[revTPSS] cubic Ag3PO4: onset of strong absorption (10 per μm) = 3.630 eV, reflectance at 589 nm = 14.43 %, refractive index at 589 nm = 2.206, extinction coefficient at 589 nm = 0.181, refractive index at 193 nm = 1.710, extinction coefficient at 193 nm = 0.944; vs experiment: refractive index 1.975 (cubic H2_1, at 589 nm)
[DFT-PBEsol] ilmenite-type ZnGeO3 (R-3), -2.25% biaxial strain in the (11-20) plane, other dimensions held: onset of strong absorption (10 per μm) = 4.370 eV, reflectance at 589 nm = 13.19 %, refractive index at 589 nm = 2.140, extinction coefficient at 589 nm = 0.000, refractive index at 193 nm = 2.439, extinction coefficient at 193 nm = 0.705
[Hartree-Fock] Na4Y2ScInS8 (C2/m): onset of strong absorption (10 per μm) = 9.710 eV, reflectance at 589 nm = 8.222 %, refractive index at 589 nm = 1.804, extinction coefficient at 589 nm = 0.000, refractive index at 193 nm = 1.966, extinction coefficient at 193 nm = 0.000
[WC] ordered Mg2Zn0.5Hg0.5As2 (P3m1), -4.5% [0001] uniaxial strain: onset of strong absorption (10 per μm) = 1.320 eV, reflectance at 589 nm = 44.05 %, refractive index at 589 nm = 4.495, extinction coefficient at 589 nm = 1.393, refractive index at 193 nm = 0.885, extinction coefficient at 193 nm = 2.412
[DFT-HSE06] Sc3SbIn2F14 (Imm2): onset of strong absorption (10 per μm) = 5.544 eV, reflectance at 589 nm = 6.890 %, refractive index at 589 nm = 1.712, extinction coefficient at 589 nm = 0.000, refractive index at 193 nm = 2.035, extinction coefficient at 193 nm = 0.947
[M08-HX] CsInSe (cesium indium selenide) (P4/nmm): onset of strong absorption (10 per μm) = 3.388 eV, reflectance at 589 nm = 18.09 %, refractive index at 589 nm = 2.480, extinction coefficient at 589 nm = 0.000, refractive index at 193 nm = 1.518, extinction coefficient at 193 nm = 2.281
[r2SCAN+rVV10] CoCl3 (cobalt chloride) (R-3): onset of strong absorption (10 per μm) = 1.901 eV, reflectance at 589 nm = 28.47 %, refractive index at 589 nm = 3.068, extinction coefficient at 589 nm = 0.780, refractive index at 193 nm = 1.250, extinction coefficient at 193 nm = 1.256
[DFT-PBEsol] LaBiIn2O6 (lanthanum bismuth indium oxide) (Pmn2_1), under biaxial strain of +0.5% in the (010) plane: onset of strong absorption (10 per μm) = 3.282 eV, reflectance at 589 nm = 19.68 %, refractive index at 589 nm = 2.595, extinction coefficient at 589 nm = 0.000, refractive index at 193 nm = 1.991, extinction coefficient at 193 nm = 1.420
[DFT-PBEsol] Bi2Se3 (P21/m): onset of strong absorption (10 per μm) = 1.391 eV, reflectance at 589 nm = 56.00 %, refractive index at 589 nm = 6.090, extinction coefficient at 589 nm = 2.257, refractive index at 193 nm = 1.028, extinction coefficient at 193 nm = 1.343
[DFT-PBEsol] Li2CuSbS4 (Pc), under biaxial strain of +1% in the (001) plane: onset of strong absorption (10 per μm) = 1.463 eV, reflectance at 589 nm = 18.00 %, refractive index at 589 nm = 2.265, extinction coefficient at 589 nm = 0.623, refractive index at 193 nm = 1.920, extinction coefficient at 193 nm = 1.769
[r2SCAN+D3(BJ)] FeO4 (iron oxide) (C2/c), under 1.5 GPa: onset of strong absorption (10 per μm) = 1.204 eV, reflectance at 589 nm = 39.61 %, refractive index at 589 nm = 2.420, extinction coefficient at 589 nm = 2.082, refractive index at 193 nm = 1.226, extinction coefficient at 193 nm = 2.353
[DFT-r2SCAN] Ca2TeSe2 (I4/mmm), in the unit cell of Ba2TeSe2: onset of strong absorption (10 per μm) = 2.485 eV, reflectance at 589 nm = 27.18 %, refractive index at 589 nm = 3.177, extinction coefficient at 589 nm = 0.046, refractive index at 193 nm = 1.530, extinction coefficient at 193 nm = 1.457